First-principles data

compound, space group, system, method, remark, calculated band gap [eV]
K2In2S3Te, "C2, No. 5", +1% biaxial strain parallel to (010), HSE06, -, 2.78
NaFeSb2O6, "R3, No. 146", -, v2-sregTM, not the ground state, 0.99